Computed values

Within PBEsol, LaRuSn3 (space group I4mm) is found to have a heat of formation of -0.52 eV/atom. The (10-10) surface plane of Hf2Mn3Fe (space group P63/mmc) (4.2 Å thin film) was studied in PBEsol+DMFT, where its largest screened d-shell local moment in the paramagnetic phase equals 3.677 Bohr magnetons and its largest instantaneous d-electron local moment equals 3.797 Bohr magnetons. Within PBEsol, Rh3Sn4 (space group R-3m) is found to have a volume per atom of 19.8 Å3/atom. Within r2SCAN, YHfB4 (space group P-3m1) is found to have a DOS within ~0.4 eV of EF of 0.213 states/eV per atom. The (10-11) surface plane of U2PN2 (space group P-3m1) (5.8 Å thin film) was studied in optPBE-vdW (remark: doubtful: it includes the strain energy of another functional's geometry), where its surface energy equals 1.99 J/m^2. Within PET-OMAD-S (machine-learned potential), the (10-10) surface plane of InSnBr3 (space group R-3) (8.9 Å thin film) is found to have a surface energy of 0.11 J/m^2. Within WC, neutral V_{La} in SrLa2AlO (space group P4/mmm) (30 atoms/cell) is found to have a DOS within ~0.4 eV of EF of 0.621 states/eV per atom. Within rSCAN, the (0001) surface plane of hcp Hf (15.0 Å thin film) is found to have a work function of 4.55 eV. In the lab, Hf (P63/mmc) shows a work function of 3.53 eV (Richardson plot, bulk metal, thermionic emission). A neutral As-on-Li antisite in Li2CaZrAs4 (space group P4mm) (32-atom cell, from the pure elements) was studied in r2SCAN, where its energy of formation equals 1.60 eV. Within SevenNet-0 (machine-learned potential), PtSnS (space group Pca21) is found to have a volume per atom of 19.8 Å3/atom. Within optB88-vdW, the (010) surface of CaYPt2 (space group Amm2) (9.6 Å film) is found to have a computed band gap Eg of 0.00 eV. The (001) surface plane of Sc5BiSe4 (space group Immm) (9.7 Å thin film) was studied in PBEsol, where its surface energy equals 0.94 J/m^2. A neutral Te vacancy (site 4 of 5) in CdHg3ZnTe5 (space group Cm) (30-atom cell) was studied in ωB97X, where its computed largest Eg near the Fermi energy equals 4.557 eV and its computed energy gap between occupied and unoccupied states equals 4.557 eV. Within r2SCAN+D3(BJ), P substituting for S (next to 3 Mo) in TaMoSSe3 (space group P3m1) (1 in 6) is found to have a DOS within ~0.4 eV of EF of 0.422 states/eV per atom. Within PBEsol, the (100) surface of RbCaF3 (space group P4/mbm) (12.5 Å film) is found to have a surface energy of 0.50 J/m^2. Within PBEsol, the (010) surface of Fr2Zn2Te3 (space group C2/m) (8.9 Å film) (remark: doubtful: the cells may differ in a second way, such as a distortion that only some of them made, so their differences needn't come from the stated change) is found to have an E_vac − E_VBM of 4.45 eV. Within optB88-vdW, neutral V_{Cu} in Sc5Cu2 (space group C2/c) (28 atoms/cell) is found to have a DOS within ~0.4 eV of EF of 1.172 states/eV per atom. The (010) surface plane of Ca2MnBiO6 (space group C2/m) (5.6 Å thin film) was studied in r2SCAN (remark: not the ground state), where its E_vac − E_VBM equals 5.37 eV. W4Se3Te5 (space group Cm) was studied in rev-vdW-DF2, where its volume per atom equals 23.8 Å3/atom. Within r2SCAN+D4, the (010) surface of Ag5Al (space group Cmmm) (18.1 Å film) is found to have a surface energy of 1.26 J/m^2. Within PBEsol, Pd8SnPb3 (space group Pm) is found to have a DOS within ~0.4 eV of EF of 0.410 states/eV per atom and an alloy formation enthalpy from the Pnma parent compounds Pd2Sn and Pd2Pb of 4.810 meV per atom. Within PBEsol, W2GeSi3 (space group Immm) is found to have a volume per atom of 13.7 Å3/atom. Within PET-OMat-S (machine-learned potential), B19 TiAu (space group Pmma) is found to have a heat of formation of -0.41 eV/atom. Within HISS, the (100) surface plane of TaNiP (space group Pnma) (9.1 Å thin film) is found to have a DOS within ~0.2 eV of EF of 0.350 states/eV per atom.